Computed values

At the r2SCAN level, the (10-10) surface of Sc₂ZrO (P6₃/mmc) (terminated by Zr (out of Sc₂Zr), with 2 Sc (out of Sc₂Zr) and 2 O beneath) shows a surface energy of 1.4 J/m^2.
According to r2SCAN+rVV10 with HSE06 band edges, N at the Se position in Ga₇Se₁₀ (R32) (site (0.06, 0.86, 0.13), multiplicity 18, Wyckoff letter f) has a ZPL (e⁻ capture at q = 0) of 1.93 eV, a reorganization energy for electron capture by the q = 0 defect of 0.86 eV, an average phonon energy ⟨ħω⟩ for electron trapping at a defect of charge 0 of 19 meV, a lower bound on the electron–phonon coupling strength (Huang–Rhys S) for electron capture at defect charge 0 of 44.9, a configuration-coordinate crossing-point barrier for electron capture by the 0 charge state of 0.33 eV and an emission peak energy for radiative electron capture in charge state 0 of 1.07 eV.
At the r2SCAN level, the (110) surface of Hf₂CuSb₃ (P-4m2) (terminated by a half layer of Hf₂Sb₂, with CuSb beneath) shows a surface energy of 0.6 J/m^2.
At the r2SCAN level, the (001) surface of BaMg₂O₃ (Immm) (Mg-terminated, with O beneath, from the bulk band edges) shows a conduction band minimum below the vacuum level of 0.6 eV.